| Crystal | Symmetry | Case | Theory | Remark | Highest Γ-point phonon frequency [cm-1] |
|---|---|---|---|---|---|
| Ag1 Hf2 Pd1 | P4/mmm | lattice fixed to that of Lu2PdAg | DFT-PBEsol | without LO-TO splitting | 113 |